r2SCAN on HSE06 geometries gives a Mg$_{\mathrm{Hf}}$-Nb$_{\mathrm{Hf}}$ pair in monoclinic HfO$_2$ (charge -2, spin 1/2, about C1 symmetry, nucleus: Hf with 7 O at 1.99 to 2.28 Å, 3.38 Å from the atom with the most spin) an integrated spin magnetization in the atom's Voronoi volume of 0.012 electrons.